crystal & system & method & outward z-displacement of In at time 90.52 fs [Å] & outward z-displacement of In at time 108.52 fs [Å] & outward z-displacement of In at time 126.52 fs [Å] & outward z-displacement of In at time 147.52 fs [Å] & outward z-displacement of In at time 168.52 fs [Å] \\
\hline
bare bixbyite In2O3(111) & recoil ejection of In from the surface, single trajectory, In bonded to 5 O atoms of the slab and 0.87 Å lower than the highest atom, given 15.89 eV of kinetic energy along the outward normal, 1.78 nm² supercell, T = 0 K & r2SCAN molecular dynamics & 3.54 & 4.04 & 4.51 & 5.02 & 5.51 \\